crystal & method & remark & work of separation W_sep [J/m²] \\
\hline
Cmce Ga(100) on Pnma GeSe(100) & r2SCAN+rVV10 & this method failed a lab check: work of separation & 0.55 \\
Fm-3m Pd(100) on Fm-3m MgSe(100) & r2SCAN+rVV10 & this method failed a lab check: work of separation & 1.76 \\